Computed values

We ran r2SCAN on NaAgCl2 (Pmmm, no. 47) ((3+3) SL) (remark: doubtful) and found that its hole mass (harmonic mean over directions) is 1.175 m_e.